D019 MoCo₃ was studied in LDA, where its density of electronic states g(E) within roughly 0.2 eV on either side of the Fermi level equals 1.028 states/eV per atom and its highest spin magnetic moment among all atomic sites equals 0.001 μ_B.
Zr₂VMo (Fm3̄m) was studied in BEEF-vdW (remark: not the ground state), where its density of electronic states g(E) within roughly 0.2 eV on either side of the Fermi level equals 1.177 states/eV per atom, its Fermi velocity averaged over the Fermi surface equals 3.833 10⁵ m/s, its spin polarization near EF equals -4.67 %, its shear modulus (VRH average) equals 39.37 GPa, its Young's modulus (Voigt–Reuss–Hill average) equals 106.9 GPa and its C11 equals 188.3 GPa.